Calculated properties

[r2SCAN+rVV10] fluorinated monoclinic HfO2(-111), with 18.3 F per nm², reaction Hf(HCOO)2* + F* + HCOOH(g) → Hf(HCOO)3* + HF(g) at a top Hf atom (originally bonded to already come out onto the surface, 6.3 Å from its site, and has 6 F), in a rebuilt form of the surface, 1.31 nm² cell (remark: not checked against measurements; the surface has many rebuilt forms, and lower ones may exist; the surface is metastable, as it has a lower form): reaction energy ΔE for taking up the ligand = -0.05 eV
[ωB97M-V//r2SCAN+rVV10] a-AlF3, reaction Al(NMe2)* + F* + Ga(NMe2)3(g) → Al(NMe2)2* + GaF(NMe2)2(g) at a top Al atom (originally bonded to 5 F), surface area of 1.39 nm² per cell (remark: not checked against measurements; one site of one small amorphous model): reaction energy ΔE for taking up the ligand = -0.08 eV
[HSE06-D3(BJ)//r2SCAN+rVV10] pristine α-Al2O3(0001), reaction AlCl3* + TMEDA(g) → AlCl3(TMEDA)* (TMEDA = tetramethylethylenediamine) at a top Al atom (originally bonded to 3 O), surface area of 1.37 nm² per cell (remark: not checked against measurements; a state may be metastable): reaction energy ΔE for taking up the ligand = 1.27 eV
[rev-vdW-DF2//r2SCAN+rVV10] (010) surface of fluorinated β-Ga2O3, 11.6 F atoms/nm², reaction Ga* + F* + HCOOH(g) → Ga(HCOO)* + HF(g) at a top Ga atom (originally bonded to 3 F and 2 O), surface area of 1.37 nm² per cell (remark: not checked against measurements; the surface is metastable, as it has a lower form): reaction energy ΔE for taking up the ligand = -0.89 eV
[HSE06-D3(BJ)//r2SCAN+rVV10] CaF2 (111) surface, reaction Ca* + F* + Al(CH3)3(g) → Ca(CH3)* + AlF(CH3)2(g) at a top Ca atom (originally bonded to 7 F), surface area of 1.52 nm² per cell (remark: not checked against measurements): reaction energy ΔE for taking up the ligand = 1.02 eV
[RPBE//r2SCAN+rVV10] LaF3 (0001) surface, reaction La* + pyridine(g) → La(py)* (py = pyridine) at a top La atom (originally bonded to 9 F), surface area of 1.33 nm² per cell (remark: not checked against measurements): reaction energy ΔE for taking up the ligand = -0.19 eV
[RPBE//r2SCAN+rVV10] CoCl2(10-14) with an extra CoCl2 formula unit, reaction Co* + Cl* + Hacac(g) → Co(acac)* + HCl(g) at the added Co atom (originally bonded to 4 Cl), surface area of 1.49 nm² per cell (remark: not checked against measurements; its electronic state is in doubt): reaction energy ΔE for taking up the ligand = -0.06 eV
[ωB97M-V//r2SCAN+rVV10] InF3(01-12), reaction In* + F* + Hhfac(g) → In(hfac)* + HF(g) at a top In atom (originally bonded to 6 F), 1.17 nm² cell (remark: not checked against measurements): reaction energy ΔE for taking up the ligand = -0.43 eV
[ωB97M-V//r2SCAN+rVV10] fluorinated w-ZnO(10-10) (11.9 F/nm²), reaction Zn* + F* + HNMe2(g) → Zn(NMe2)* + HF(g) at a top Zn atom (originally bonded to 4 F and 1 O), surface area of 1.34 nm² per cell (remark: not checked against measurements; the surface is metastable, as it has a lower form): reaction energy ΔE for taking up the ligand = -0.11 eV
[RPBE//r2SCAN+rVV10] β-phase ZrF4(100), reaction Zr(hfac)3* + F* + Hhfac(g) → Zr(hfac)4* + HF(g) at a top Zr atom (originally bonded to 6 F), surface area of 1.54 nm² per cell (remark: not checked against measurements; a state may be metastable; crowded by its periodic images): reaction energy ΔE for taking up the ligand = -0.59 eV
[r2SCAN+rVV10] α-PdCl2(110), reaction Pd* + Cl* + Hacac(g) → Pd(acac)* + HCl(g) at a top Pd atom (originally bonded to 4 Cl), surface area of 1.55 nm² per cell (remark: not checked against measurements; a state may be metastable): reaction energy ΔE for taking up the ligand = 1.03 eV
[HSE06-D3(BJ)//r2SCAN+rVV10] a-HfO2 with 6.7 F/nm², reaction Hf(CH3)* + F* + Al(CH3)3(g) → Hf(CH3)2* + AlF(CH3)2(g) at a top Hf atom (originally bonded to 5 F and 1 O), surface area of 1.19 nm² per cell (remark: not checked against measurements; a state may be metastable; one patch of a glass that a learned potential made; the surface is metastable, as it has a lower form): reaction energy ΔE for taking up the ligand = 0.53 eV
[rev-vdW-DF2//r2SCAN+rVV10] HfF4(100), reaction Hf* + F* + SiI4(g) → HfI* + SiFI3(g) at a top Hf atom (originally bonded to 6 F), 1.52 nm² cell (remark: not checked against measurements): reaction energy ΔE for taking up the ligand = -0.08 eV
[RPBE//r2SCAN+rVV10] fluorinated anatase TiO2(101), with 10.3 F per nm², reaction Ti* + F* + Hacac(g) → Ti(acac)* + HF(g) at a top Ti atom (originally bonded to 4 O and 2 F), 1.16 nm² cell (remark: not checked against measurements): reaction energy ΔE for taking up the ligand = 0.82 eV
[HSE06-D3(BJ)//r2SCAN+rVV10] fivefold site of GaF3(01-12), reaction Ga* + F* + C2H6(g) → Ga(C2H5)* + HF(g) at a top Ga atom (originally bonded to 5 F), surface area of 2.01 nm² per cell (remark: not checked against measurements; a state may be metastable): reaction energy ΔE for taking up the ligand = 1.38 eV
[HSE06-D3(BJ)//r2SCAN+rVV10] MgCl2 (10-14) surface, reaction MgBr* + Cl* + HBr(g) → MgBr2* + HCl(g) at a top Mg atom (originally bonded to 5 Cl), surface area of 1.56 nm² per cell (remark: not checked against measurements): reaction energy ΔE for taking up the ligand = -0.07 eV
[ωB97M-V//r2SCAN+rVV10] β-phase PbF2(111), reaction Pb* + F* + Al(CH3)3(g) → Pb(CH3)* + AlF(CH3)2(g) at a top Pb atom (originally bonded to 7 F), surface area of 1.35 nm² per cell (remark: not checked against measurements): reaction energy ΔE for taking up the ligand = 0.17 eV
[ωB97M-V//r2SCAN+rVV10] a-HfOF2, reaction Hf(hfac)* + F* + Hhfac(g) → Hf(hfac)2* + HF(g) at a top Hf atom (originally bonded to 6 F), surface area of 1.39 nm² per cell (remark: not checked against measurements; a state may be metastable; crowded by its periodic images; one site of one small amorphous model): reaction energy ΔE for taking up the ligand = -0.36 eV
[HSE06-D3(BJ)//r2SCAN+rVV10] a-ZrF4, reaction Zr* + F* + Al(CH3)3(g) → Zr(CH3)* + AlF(CH3)2(g) at a top Zr atom (originally bonded to 6 F), surface area of 1.39 nm² per cell (remark: not checked against measurements; one site of one small amorphous model): reaction energy ΔE for taking up the ligand = 0.27 eV
[rev-vdW-DF2//r2SCAN+rVV10] α-cristobalite SiO2(101) with 4.9 F atoms per nm², reaction Si* + F* + Al(CH3)3(g) → Si(CH3)* + AlF(CH3)2(g) at a top Si atom (originally bonded to 3 O and 1 F), surface area of 1.63 nm² per cell (remark: not checked against measurements): reaction energy ΔE for taking up the ligand = -0.82 eV
[HSE06-D3(BJ)//r2SCAN+rVV10] MnCl2 (10-14) surface, reaction Mn(CH3)* + Cl* + CH4(g) → Mn(CH3)2* + HCl(g) at a top Mn atom (originally bonded to 5 Cl), surface area of 1.58 nm² per cell (remark: not checked against measurements; a state may be metastable): reaction energy ΔE for taking up the ligand = 2.68 eV
[r2SCAN+rVV10] bare MgO(100), reaction Mg* + CH3COOH(g) → Mg(CH3COO)* + H* (on O) at a top Mg atom (originally bonded to 5 O), 1.41 nm² cell (remark: not checked against measurements): reaction energy ΔE for taking up the ligand = -1.62 eV
[ωB97M-V//r2SCAN+rVV10] fluorinated (111) surface of cubic bixbyite In2O3, 3.4 F atoms/nm², reaction In* + F* + Ga(NMe2)3(g) → In(NMe2)* + GaF(NMe2)2(g) at a top In atom (originally bonded to 3 O and 3 F), surface area of 1.78 nm² per cell (remark: not checked against measurements): reaction energy ΔE for taking up the ligand = 0.05 eV
[ωB97M-V//r2SCAN+rVV10] fivefold site of ScF3(100), reaction Sc* + F* + H(Me2amd)(g) → Sc(Me2amd)* + HF(g) (Me2amd = N,N'-dimethylacetamidinate) at a top Sc atom (originally bonded to 5 F), surface area of 1.62 nm² per cell (remark: not checked against measurements): reaction energy ΔE for taking up the ligand = -0.25 eV